Simulation summary

Task: estimate the MACE-MPA-0 (machine-learned potential) result for Co2Mn2SiGe (P-6m2).
Answer: lowest optical-branch frequency at the BZ center (negative for an imaginary mode) -65.70 cm-1

Task: estimate the SevenNet-0 (machine-learned potential) result for neutral V_O (site 2 of 4) in Nb2SrKO6F (Immm) (vs. pure elements, 44 atoms/cell).
Answer: defect formation enthalpy ΔHf 5.21 eV

Q: What does r2SCAN+rVV10 give for Ni4PtFe2 (Cm)?
A: The average DOS within approximately ±0.2 eV of the Fermi level is 0.788 states/eV per atom, the spin polarization near the Fermi level is -61.85 % and the highest spin moment of any atom is 3.185 μ_B.

Q: What does TASK give for neutral V_As (site 1 of 5) in B6As5Sb (Pm) (48-atom simulation cell)?
A: The cell spin magnetic moment is 1.011 μ_B and the highest spin moment of any atom is 0.328 μ_B.

Task: estimate the r2SCAN+D3(BJ) result for a two-dimensional (2D) nanosheet of scandium thiophosphate (P-1) (1 ML).
Answer: EA 4.52 eV

Q: What does r2SCAN+D3(BJ) give for a neutral S vacancy (site 4 of 10) in Ta3NbMoS10 (R3m) (45-atom cell, from the pure elements)?
A: The defect formation enthalpy ΔHf is 2.97 eV.

Q: What does r2SCAN meta-GGA give for In substituting for Ga in YCoGa (P31m) (1 in 9) (remark: doubtful: the cells may differ in a second way, such as a distortion that only some of them made, so their differences needn't come from the stated change)?
A: The unit-cell edge length a is 6.952 angstrom, the c-axis lattice parameter is 3.789 angstrom and the doped-site bond distance d_avg, averaged over the 12 nearest neighbours is 2.968 angstrom.

Q: What does r2SCAN meta-GGA give for neutral Pd_i in SnPd2Y (P6_3/mmc) (32-atom simulation cell)?
A: The largest atomic shift in the host crystal is 0.391 angstrom.

Q: What does r2SCAN meta-GGA give for the (001) surface plane of InCuAu3 (P2_1/c) (d_slab = 8.3 Å)?
A: The E_vac − EF is 4.48 eV.

Task: estimate the HISS result for Al2ScSi (I-4m2).
Answer: calculated E_gap 0.00 eV

Q: What does HSE06 hybrid DFT give for the (10-10) surface plane of W5Ta4 (P-3m1) (d_slab = 15.7 Å)?
A: The calculated E_gap is 0.00 eV.

Q: What does PBEsol+DMFT give for N substituting for O (site 1 of 2) in Mn2InTaO6 (R3) (1 in 24)?
A: The largest lasting magnetic moment of any d shell in the paramagnetic regime is 4.834 μ_B and the largest instantaneous d-electron local moment is 4.851 μ_B.

Task: estimate the r2SCAN+SOC result for the (010) surface plane of Hf2Y2N3 (C2/m) (d_slab = 8.4 Å).
Answer: E_vac − EF 3.00 eV

Task: estimate the HSE06 hybrid DFT result for the (100) surface plane of VHf4N4 (I4/m) (d_slab = 6.9 Å).
Answer: calculated E_gap 0.00 eV

Task: estimate the HSE06 hybrid DFT result for the (001) surface plane of Sn2PdMg2 (I4_1/amd) (d_slab = 14.7 Å).
Answer: average DOS within approximately ±0.2 eV of the Fermi level 0.339 states/eV per atom

Task: estimate the optB88-vdW result for SnGaPtBaGe (Aem2).
Answer: volume per atom 24.5 Å³ per atom

Task: estimate the r2SCAN meta-GGA result for Bi substituting for Nb (site 1 of 2) in HfNbN2 (P-6m2) (1 in 12).
Answer: substitutional energy 6.63 eV

Task: estimate the PBEsol+D3(BJ) result for S_As in arsenic telluride (P-1) (1-in-14 replacement) (remark: doubtful: it includes the strain energy of another functional's geometry).
Answer: substitutional energy 0.85 eV

Q: What does DFT (PBEsol) give for neutral V_O (next to 2 Ta) in TaSr2O4 (I4/mmm) (vs. pure elements, 35 atoms/cell)?
A: The defect formation enthalpy ΔHf is 5.64 eV.

Q: What does PET-MAD-S 1.6 (machine-learned potential) give for W3Ta5 (R32)?
A: The enthalpy of formation is 0.02 eV per atom.

Q: What does DFT (PBEsol) give for a neutral Yb interstitial in Yb7Au3 (P63mc) (40-atom cell, Au-rich)?
A: The defect formation enthalpy ΔHf is 2.52 eV.

Task: estimate the r2SCAN+SOC result for Pt6Al5In3Si (R3).
Answer: volume per atom 17.1 Å³ per atom

Q: What does HLE16 give for MgCa3F8 (Pm-3m)?
A: The calculated E_gap is 8.57 eV.

Task: estimate the r2SCAN meta-GGA result for the (10-11) surface of AgCu8 (R-3) (7.6 Å film).
Answer: average DOS within approximately ±0.2 eV of the Fermi level 0.317 states/eV per atom